ωB97M-V//ωB97X-D3(BJ) predicts that gaseous CoMe (name: methylcobalt) (remark: not checked against measurements) has a vertical ionization energy of 7.63 eV, an adiabatic ionization energy of 7.62 eV and a vertical electron affinity (VEA) of 0.45 eV.

r2SCAN-D4//ωB97X-D3(BJ) predicts that gaseous WO2Cl (name: chlorodioxotungsten) (remark: not checked against measurements) has a vertical ionization energy of 10.03 eV, an adiabatic ionization energy of 9.42 eV, a vertical electron affinity (VEA) of 2.19 eV, an adiabatic electron affinity of 2.35 eV and an E(neutral) − E(anion) at the anion's equilibrium geometry of 2.46 eV.

B2GP-PLYP-D3(BJ)//ωB97X-D3(BJ) predicts that gaseous SiHBr (name: bromosilylene) has a vertical ionization energy of 9.22 eV and an adiabatic ionization energy of 8.88 eV.

r2SCAN-D4//ωB97X-D3(BJ) gives gaseous WO(NH2) (name: amidooxotungsten) (remark: not checked against measurements) a vertical ionization energy of 8.24 eV and a vertical electron affinity (VEA) of 0.94 eV.

ωB97M-V//ωB97X-D3(BJ) predicts that gaseous AlH2Br (name: bromodihydridoaluminium) has a vertical ionization energy of 10.68 eV and an adiabatic ionization energy of 10.38 eV.

r2SCAN-D4//ωB97X-D3(BJ) gives gaseous GeF4(PH3) (name: tetrafluoro(phosphine)germanium) (remark: not checked against measurements) a vertical ionization energy of 11.22 eV, an adiabatic ionisation energy (cation relaxes to weakly associated fragments) of 9.54 eV, an AEA (anion consists of loosely bound fragments) of 1.59 eV and an anion VDE (anion is a weakly bound complex of fragments) of 3.83 eV.

PBE0-D3(BJ)//ωB97X-D3(BJ) gives gaseous ZnCl(hmds) (name: (bis(trimethylsilyl)amido)chlorozinc) (remark: not checked against measurements) a vertical ionization energy of 8.46 eV, an adiabatic ionization energy of 8.09 eV, an adiabatic electron affinity of 0.74 eV and an E(neutral) − E(anion) at the anion's equilibrium geometry of 2.14 eV.

ωB97M-V//ωB97X-D3(BJ) gives gaseous Mn(allyl)2 (name: bis(allyl)manganese) (remark: not checked against measurements; a ground state's spin is unsure) a vertical ionization energy of 6.34 eV, an adiabatic IE with rearrangement upon ionization of 5.96 eV, an adiabatic electron affinity of 0.64 eV and an E(neutral) − E(anion) at the anion's equilibrium geometry of 0.94 eV.

r2SCAN-D4//ωB97X-D3(BJ) gives gaseous SeCl (name: selenium monochloride) (remark: not checked against measurements) a vertical ionization energy of 9.31 eV, an adiabatic ionization energy of 9.24 eV, a vertical electron affinity (VEA) of 2.20 eV and an E(neutral) − E(anion) at the anion's equilibrium geometry of 2.42 eV.

r2SCAN-D4//ωB97X-D3(BJ) predicts that gaseous SbF (name: antimony monofluoride) (remark: not checked against measurements) has a vertical ionization energy of 8.78 eV, an adiabatic ionization energy of 8.73 eV, a vertical electron affinity (VEA) of 1.15 eV, an adiabatic electron affinity of 1.23 eV and an E(neutral) − E(anion) at the anion's equilibrium geometry of 1.29 eV.

ωB97M-V//ωB97X-D3(BJ) predicts that gaseous Zr(OMe)4(OH2) (name: aquatetramethoxozirconium) (remark: not checked against measurements) has a vertical ionization energy of 9.59 eV and an adiabatic ionization energy of 8.29 eV.

PBE0-D3(BJ)//ωB97X-D3(BJ) gives gaseous Ru(C2Me2)(CO)3 (name: (2-butyne)tricarbonylruthenium) (remark: not checked against measurements) a vertical ionization energy of 8.55 eV, an adiabatic ionization energy of 7.37 eV, a vertical electron affinity (VEA) of 0.75 eV, an adiabatic electron affinity of 1.26 eV and an E(neutral) − E(anion) at the anion's equilibrium geometry of 1.68 eV.

r2SCAN-D4//ωB97X-D3(BJ) predicts that gaseous V(O)Me (name: methyloxovanadium) (remark: not checked against measurements) has a vertical ionization energy of 7.99 eV, an adiabatic ionization energy of 7.65 eV, a vertical electron affinity (VEA) of 1.12 eV, an adiabatic electron affinity of 1.23 eV and an E(neutral) − E(anion) at the anion's equilibrium geometry of 1.34 eV.

ωB97M-V//ωB97X-D3(BJ) predicts that gaseous SiHEt3 (name: triethylsilane) (remark: not checked against measurements) has a vertical ionization energy of 9.89 eV and an adiabatic ionization energy of 8.91 eV.

B2GP-PLYP-D3(BJ)//ωB97X-D3(BJ) gives gaseous Ru(EtCp)(CO) (name: carbonyl(ethylcyclopentadienyl)ruthenium) (remark: not checked against measurements) a vertical ionization energy of 6.34 eV, an adiabatic ionization energy of 6.17 eV, a vertical electron affinity (VEA) of 1.07 eV and an adiabatic electron affinity of 1.35 eV.

ωB97M-V//ωB97X-D3(BJ) predicts that gaseous TiCp2Me (name: bis(cyclopentadienyl)(methyl)titanium) (remark: not checked against measurements) has a vertical ionization energy of 6.41 eV, an adiabatic ionization energy of 6.38 eV, a vertical electron affinity (VEA) of 0.11 eV, an adiabatic electron affinity of 0.37 eV and an E(neutral) − E(anion) at the anion's equilibrium geometry of 0.39 eV.

B2GP-PLYP-D3(BJ)//ωB97X-D3(BJ) predicts that gaseous InH(NH2)2 (name: diamidohydridoindium) (remark: not checked against measurements) has a vertical ionization energy of 8.84 eV, an adiabatic ionization energy of 8.39 eV, an adiabatic electron affinity of 0.27 eV and an E(neutral) − E(anion) at the anion's equilibrium geometry of 1.08 eV.

r2SCAN-D4//ωB97X-D3(BJ) predicts that gaseous P(vinyl) (name: vinylphosphorus) (remark: not checked against measurements) has a vertical ionization energy of 9.39 eV, an adiabatic IE with rearrangement upon ionization of 8.76 eV, an EA_ad (rearranged anion structure) of 0.93 eV and a vertical electron detachment energy of the rearranged anion of 1.09 eV.

ωB97M-V//ωB97X-D3(BJ) predicts that gaseous AlCl(OH)2 (name: chlorodihydroxoaluminium) (remark: not checked against measurements) has a vertical ionization energy of 11.97 eV, an adiabatic ionization energy of 11.09 eV, an adiabatic electron affinity of 0.33 eV and an E(neutral) − E(anion) at the anion's equilibrium geometry of 1.65 eV.

B2GP-PLYP-D3(BJ)//ωB97X-D3(BJ) predicts that gaseous IrOF2 (name: difluorooxoiridium) (remark: not checked against measurements) has a vertical ionization energy of 10.35 eV, an adiabatic ionization energy of 10.28 eV, a vertical electron affinity (VEA) of 2.00 eV, an adiabatic electron affinity of 2.82 eV and an E(neutral) − E(anion) at the anion's equilibrium geometry of 3.41 eV.

B2GP-PLYP-D3(BJ)//ωB97X-D3(BJ) gives gaseous Rh(MeCp)(cod) (name: (1,5-cyclooctadiene)(methylcyclopentadienyl)rhodium) (remark: not checked against measurements) a vertical ionization energy of 6.94 eV and an adiabatic ionization energy of 6.62 eV.

B2GP-PLYP-D3(BJ)//ωB97X-D3(BJ) gives gaseous InH2(SiMe3) (name: dihydrido(trimethylsilyl)indium) (remark: not checked against measurements) a vertical ionization energy of 8.54 eV, an adiabatic ionisation energy (cation relaxes to weakly associated fragments) of 6.37 eV, a vertical electron affinity (VEA) of 0.43 eV, an adiabatic electron affinity of 0.64 eV and an E(neutral) − E(anion) at the anion's equilibrium geometry of 1.19 eV.

CCSD(T)//ωB97X-D3(BJ) predicts that gaseous Cu(OEt) (name: ethoxocopper) (remark: not checked against measurements) has a vertical ionization energy of 8.50 eV, an adiabatic ionization energy of 8.34 eV, a vertical electron affinity (VEA) of 0.98 eV, an adiabatic electron affinity of 1.04 eV and an E(neutral) − E(anion) at the anion's equilibrium geometry of 1.18 eV.

CCSD(T)//ωB97X-D3(BJ) gives gaseous In(PH3) (name: (phosphine)indium) (remark: not checked against measurements) a vertical ionization energy of 5.27 eV, an adiabatic ionization energy of 5.16 eV, a vertical electron affinity (VEA) of 0.28 eV, an adiabatic electron affinity of 0.36 eV and an E(neutral) − E(anion) at the anion's equilibrium geometry of 0.37 eV.